Calculated properties

Compound	Space group	Method	Result
SrAl2B28	P1	r²SCAN shifted to the HSE06 gap	n_∞ 2.97; ion-clamped dielectric constant 8.83; RI at 589 nm 3.17; Δn (long-wavelength limit) 0.079; 589 nm birefringence 0.066; direct optical absorption onset E_onset at 1 μm⁻¹ 1.81 eV
SrPuGeO5	C2/c	r²SCAN shifted to the HSE06 gap	n_∞ 1.86; ion-clamped dielectric constant 3.47; RI at 589 nm 1.91; Δn (long-wavelength limit) 0.206; 589 nm birefringence 0.261; Abbe number 23